Simulation summary

- Sr3RuO6 (P1): r²SCAN Fermi-level DOS projected onto Sr 4d orbitals (per eV per Sr atom) 0.024, Fermi-level DOS projected onto Ru 4d orbitals (per eV per Ru atom) 0.66, Fermi-level DOS projected onto O 2p orbitals (per eV per O atom) 0.14
- Y<sub>2</sub>Au<sub>3</sub>GaAl<sub>4</sub> (P-4m2, No. 115): r²SCAN Fermi-level DOS projected onto Y 4d orbitals (per eV per Y atom) 0.66, Fermi-level DOS projected onto Au 5d orbitals (per eV per Au atom) 0.073, Fermi-level DOS projected onto Ga 4s orbitals (per eV per Ga atom) 0.040, Fermi-level DOS projected onto Ga 4p orbitals (per eV per Ga atom) 0.22, Fermi-level DOS projected onto Al 3p orbitals (per eV per Al atom) 0.25
- MnNi2ZnN (P4/mmm): r²SCAN Fermi-level DOS projected onto Mn 3d orbitals (per eV per Mn atom) 0.49, Fermi-level DOS projected onto Ni 3d orbitals (per eV per Ni atom) 0.59, Fermi-level DOS projected onto Zn 3d orbitals (per eV per Zn atom) 0.008, Fermi-level DOS projected onto N 2p orbitals (per eV per N atom) 0.18
- VPd<sub>6</sub>Ag (P4/mmm, No. 123): r²SCAN Fermi-level DOS projected onto V 3d orbitals (per eV per V atom) 1.31, Fermi-level DOS projected onto Pd 4d orbitals (per eV per Pd atom) 0.90, Fermi-level DOS projected onto Ag 4d orbitals (per eV per Ag atom) 0.13
- Ag5Au6Al (Cmmm): r²SCAN Fermi-level DOS projected onto Ag 4d orbitals (per eV per Ag atom) 0.047, Fermi-level DOS projected onto Au 5d orbitals (per eV per Au atom) 0.089, Fermi-level DOS projected onto Al 3p orbitals (per eV per Al atom) 0.47
- Sc<sub>2</sub>ZrN<sub>2</sub> (R-3m, No. 166): r²SCAN Fermi-level DOS projected onto Sc 3d orbitals (per eV per Sc atom) 0.34, Fermi-level DOS projected onto Zr 4d orbitals (per eV per Zr atom) 0.33, Fermi-level DOS projected onto N 2p orbitals (per eV per N atom) 0.041
- Mo<sub>5</sub>B<sub>2</sub>P (I4/mcm, No. 140): r²SCAN Fermi-level DOS projected onto Mo 4d orbitals (per eV per Mo atom) 0.87, Fermi-level DOS projected onto B 2p orbitals (per eV per B atom) 0.090, Fermi-level DOS projected onto P 3p orbitals (per eV per P atom) 0.088
- TiVB<sub>4</sub> (Immm, No. 71): r²SCAN Fermi-level DOS projected onto Ti 3d orbitals (per eV per Ti atom) 0.43, Fermi-level DOS projected onto V 3d orbitals (per eV per V atom) 1.05, Fermi-level DOS projected onto B 2p orbitals (per eV per B atom) 0.057
- CaTiNi2 (P4/mmm): r²SCAN Fermi-level DOS projected onto Ca 3d orbitals (per eV per Ca atom) 0.40, Fermi-level DOS projected onto Ti 3d orbitals (per eV per Ti atom) 0.97, Fermi-level DOS projected onto Ni 3d orbitals (per eV per Ni atom) 0.40
- Hf<sub>2</sub>Ni<sub>2</sub>Ga (P4/mbm, No. 127): r²SCAN Fermi-level DOS projected onto Hf 5d orbitals (per eV per Hf atom) 0.68, Fermi-level DOS projected onto Ni 3d orbitals (per eV per Ni atom) 0.34, Fermi-level DOS projected onto Ga 4s orbitals (per eV per Ga atom) 0.017, Fermi-level DOS projected onto Ga 4p orbitals (per eV per Ga atom) 0.30
- YScRh (P2<sub>1</sub>/m, No. 11): r²SCAN Fermi-level DOS projected onto Y 4d orbitals (per eV per Y atom) 1.26, Fermi-level DOS projected onto Sc 3d orbitals (per eV per Sc atom) 0.89, Fermi-level DOS projected onto Rh 4d orbitals (per eV per Rh atom) 0.30
- Ni<sub>6</sub>ZnAl (P4/mmm, No. 123): r²SCAN Fermi-level DOS projected onto Ni 3d orbitals (per eV per Ni atom) 0.59, Fermi-level DOS projected onto Zn 3d orbitals (per eV per Zn atom) 0.023, Fermi-level DOS projected onto Al 3p orbitals (per eV per Al atom) 0.14
- CaPd<sub>2</sub>Sn (P6<sub>3</sub>/mmc, No. 194): r²SCAN Fermi-level DOS projected onto Ca 3d orbitals (per eV per Ca atom) 0.32, Fermi-level DOS projected onto Pd 4d orbitals (per eV per Pd atom) 0.25, Fermi-level DOS projected onto Sn 5s orbitals (per eV per Sn atom) 0.045, Fermi-level DOS projected onto Sn 5p orbitals (per eV per Sn atom) 0.85
- MgMnRh<sub>2</sub>C (P4/mmm, No. 123): r²SCAN Fermi-level DOS projected onto Mn 3d orbitals (per eV per Mn atom) 0.45, Fermi-level DOS projected onto Rh 4d orbitals (per eV per Rh atom) 0.54, Fermi-level DOS projected onto C 2p orbitals (per eV per C atom) 0.17
- Y5Pd4Pt (P4/mmm): r²SCAN Fermi-level DOS projected onto Y 4d orbitals (per eV per Y atom) 0.61, Fermi-level DOS projected onto Pd 4d orbitals (per eV per Pd atom) 0.17, Fermi-level DOS projected onto Pt 5d orbitals (per eV per Pt atom) 0.21
- CaNiSb (Pnma, No. 62): r²SCAN Fermi-level DOS projected onto Ca 3d orbitals (per eV per Ca atom) 0.28, Fermi-level DOS projected onto Ni 3d orbitals (per eV per Ni atom) 0.78, Fermi-level DOS projected onto Sb 5s orbitals (per eV per Sb atom) 0.019, Fermi-level DOS projected onto Sb 5p orbitals (per eV per Sb atom) 0.45